| crystal | space group | system | functional | remark | result |
|---|---|---|---|---|---|
| wurtzite gallium nitride | - | As_N–Be_i, charge +2, Cs symmetry, local vibrational mode: the 3rd highest of 7, mostly of atoms other than the defect's Be, in a phonon gap | RPBE at r2SCAN's lattice | its lab check passed, but had no case like this | harmonic vibrational frequency 497 1/cm |
| substitutional N on the O site in amorphous Ga-Zn-O (Ga:Zn = 1:2) | - | at an O site originally bonded to Ga at 1.89 Å, Ga at 1.95 Å, Zn at 2.09 Å, Zn at 2.15 Å, Fermi level at the conduction band minimum, against ½N2 and ½O2 | DD-PBE0 | a learned potential made the glass; not checked against measurements, and a related check on crystals missed; a single hole may be bound too weakly; one site in one model; may include the glass's own relaxation | charged-state formation energy (q = 0) 4.35 eV |
| GaAlAs2 (P-4m2) with Mg on 3.12% of the Al sites (3.4×10²⁰ cm⁻³) | - | ordered alloy, periodic array of neutral dopants, at the undoped r2SCAN lattice, no spin-orbit coupling | TASK on r2SCAN geometries | the same calculation in HSE06 missed its lab check | m*_opt along c (rigid-band model of the undoped host at the same hole density) 0.460 mₑ; Drude optical mass transverse to c for the rigid valence bands of the undoped host with the same number of holes 0.466 mₑ |
| bixbyite In2O3 | Ia-3 | As on O's site, net spin 0 μB at charge +3 and 1 μB at charge +2, in a metastable form at charge +3 | DD-r2SCAN | it has rearranged away from the named sites; a lower electronic state was found; one charge is never the lowest (negative U); the host also self-traps holes; such values missed their lab check | vertical photoluminescence energy for hole capture at charge +2 0.16 eV |
| gas-phase silylation NiCp(NO) + SiH4 → Ni(SiH3)(NO) + CpH | - | - | ωB97X-D3(BJ) | spin-contaminated | length of the newly formed Ni–Si bond in the first product 2.33 Å; Mayer bond order (MBO) of the newly formed Ni–Si bond in the first product 0.94; Hirshfeld atomic charge of nickel in product 1 0.19 e |
| AlAs (F-43m) with Si on 1.56% of the Al sites (3.4×10²⁰ cm⁻³) | - | periodic array of neutral dopants, at the undoped r2SCAN lattice, no spin-orbit coupling | TASK on r2SCAN geometries | not checked against measurements | penetration of the Fermi level into the rigid conduction band of the undoped host filled with as many electrons 0.231 eV; DOS at the Fermi level in the rigid-band approximation (undoped host, same electron density) 2.4e+21 per eV per cm³ |
| Al0.75Sc0.25N with 6.25% cation-site Zr doping compensated by 2.08% cation-site vacancies in the layered-hexagonal (h-BN-type) phase, layers held planar | - | clamped to the wurtzite phase's (0001) plane at -2% biaxial strain, one quasi-random Al32Sc12Zr3N48 cell | r2SCAN+rVV10 | - | mean Bader net atomic charge on aluminum 2.51 e; mean Bader net atomic charge on scandium 1.85 e; mean Bader net atomic charge on zirconium 2.30 e; mean Bader net atomic charge on nitrogen -2.28 e |
| indium gallium oxide (amorphous, 1 In per 5 Ga) | - | In atom (bonded to 6 O; 2.36 Å from the defect) at an O vacancy (charge +2; the missing O was bonded to 1 In and 2 Ga; nearest metals Ga at 2.1 Å, Ga at 2.3 Å, In at 2.4 Å, Ga at 3.1 Å and Ga at 3.2 Å) | DFT (r2SCAN) | such values missed their lab check, which had only other elements; a learned potential made the glass; includes a lasting rearrangement of the glass | ¹¹⁵In quadrupole coupling C_Q (eQV_zz/h) 288 MHz; asymmetry parameter of the nuclear quadrupole interaction 0.50 |
| bare m-WO3(001) with adsorbed SiH2Cl2 | - | coverage 0.92 per nm², intact | HSE06-D3//r2SCAN+rVV10 | not checked against measurements; at best metastable, as a reacted form is lower in r2SCAN+rVV10 | adsorption energy (negative if bound) -0.69 eV |
| orthorhombic hafnium disilicide | Cmcm, #63 | C49 structure, axes c < a < b, in tension along [001], other stresses relaxed | DFT (PBEsol) | the same calculation in r2SCAN missed its lab check; in r2SCAN an instability sets in before the peak | ideal strength in tension (first peak of the true stress vs. strain curve) 25.2 GPa |
| Mo_Al substitutional defect at the coincidence-site interface of Al3Sc(111) and N-terminated WC-structured TaN(0001) | - | one solute atom per 0.87 nm², matched at 1:4 surface cells, rotated by 0°, TaN strained by -1.6% and -1.6% | DFT (r2SCAN) | this method missed its lab check; an idealized interface, with no sites tried inside the TaN; a lower, rearranged form isn't counted; the conductor would break within itself first; the fracture surfaces are metastable | Rice-Wang embrittlement energy per solute atom, signed negative for embrittlers and positive for cohesion enhancers, solute ending up on the Al3Sc fracture surface 0.33 eV; solute effect on work of separation, ΔW_sep per unit area, solute on the Al3Sc cleavage surface 0.06 J m⁻² |
| monoclinic zirconia | - | Ru_Zr center, charge -1, spin 1/2, about C1 symmetry, nucleus: O with 3 Zr at 2.14 to 2.26 Å and 1 Ru at 2.16 Å, 2.16 Å from the atom with the most spin | hybrid DFT (HSE06) | - | PAW-sphere p spin population of the atom 0.011 electrons |